Computed values

formula, case, method, remark, result
F-Si(110) surface with each top Si atom singly terminated, "etch step (*Si)(*SiF)2SiF + HCl(g) → (*Si)(*SiF)SiClF + *SiHF (HCl breaking the Si-Si chain bond), 1.25 nm² supercell", r2SCAN+rVV10, "its k-points omit Γ, so the gap may be too wide", "highest occupied level of the slab (before the step, relative to vacuum) -7.01 eV; lowest unoccupied level of the slab (before the step, relative to vacuum) -5.02 eV"
α-cristobalite SiO2(101) with 4.9 single silanols per nm², "etch step (*NH)SiF2(CH3) + HF(g) + NH3(g) → *NH2 + NH3(g) + SiF3(CH3)(g) (HF breaking the last Si-N back bond, with NH3 as the proton's relay), 1.63 nm² cell", r2SCAN+rVV10, -, "highest occupied level of the slab (before the step, relative to vacuum) -7.23 eV; lowest unoccupied level of the slab (before the step, relative to vacuum) -1.21 eV; highest occupied level of the slab (after the step, with any gaseous product gone, relative to vacuum) -6.64 eV; lowest unoccupied level of the slab (after the step, with any gaseous product gone, relative to vacuum) -1.34 eV"
β-Si3N4(0001) with 6.0 NH2 and 6.0 NH per nm², "reaction N-H* + B(NMe2)3 → N-B(NMe2)2* + HNMe2 (first ligand exchange), 1.50 nm² cell", r2SCAN+rVV10, -, "highest occupied level of the slab (after the step, with any gaseous product gone, relative to vacuum) -4.28 eV; lowest unoccupied level of the slab (after the step, with any gaseous product gone, relative to vacuum) -0.61 eV; change in the cell's outward dipole (after the step, with any gaseous product gone, from the surface before the step) -0.03 e Å"
"hydroxylated monoclinic HfO2(-111), with 2.3 terminal OH and 2.3 bridging OH per nm²", "reaction O-H* + SnCl4 → O-SnCl3* + HCl (first ligand exchange), 1.31 nm² cell", r2SCAN+rVV10, -, "highest occupied level of the slab (before the step, relative to vacuum) -7.02 eV; lowest unoccupied level of the slab (before the step, relative to vacuum) -2.18 eV; highest occupied level of the slab (after the step, with any gaseous product gone, relative to vacuum) -7.61 eV; lowest unoccupied level of the slab (after the step, with any gaseous product gone, relative to vacuum) -3.59 eV"
H-Ge(111) surface with each top Ge atom singly terminated, "etch step (*Ge)GeF3 + HF(g) → *GeH + GeF4(g) (HF breaking the last Ge-Ge back bond), 1.25 nm² supercell", r2SCAN+rVV10, "its k-points omit Γ, so the gap may be too wide", "highest occupied level of the slab (before the step, relative to vacuum) -5.56 eV; lowest unoccupied level of the slab (before the step, relative to vacuum) -4.08 eV; highest occupied level of the slab (after the step, with any gaseous product gone, relative to vacuum) -4.69 eV"
hydroxylated α-Al₂O₃(0001) surface bearing 15.3 bridging OH per nm², "reaction O-H* + TiBr4 → O-TiBr3* + HBr (first ligand exchange), 1.37 nm² surface cell", r2SCAN+rVV10, -, "highest occupied level of the slab (before the step, relative to vacuum) -5.57 eV; lowest unoccupied level of the slab (before the step, relative to vacuum) -0.60 eV; highest occupied level of the slab (after the step, with any gaseous product gone, relative to vacuum) -6.88 eV; lowest unoccupied level of the slab (after the step, with any gaseous product gone, relative to vacuum) -4.40 eV"